Computed values

Q: What does MACE-MPA-0 (machine-learned potential) give for ScInAl₂N₄ (space group Pm, monoclinic)?
A: The compression modulus is 147 GPa.

Q: What does MACE-MPA-0 (machine-learned potential) give for ScAlO3 (space group R32)?
A: The compression modulus is 193 GPa.
As measured, ScAlO3 (orthorhombic perovskite, Pnma) has a bulk modulus of 232 GPa (298 K).